DFT results

TiS in P4/nmm, No. 129; CHGNet 0.3.0 (machine-learned potential) (remark: doubtful: it relaxed to a cell whose proportions differ from the given one's by over 8%); VRH shear modulus G: 18.83 GPa; VRH Young's modulus: 49.73 GPa; elastic stiffness coefficient c11: 123.8 GPa; elastic stiffness coefficient c12: 54.96 GPa; elastic stiffness coefficient c13: 17.35 GPa; elastic stiffness coefficient c33: 49.06 GPa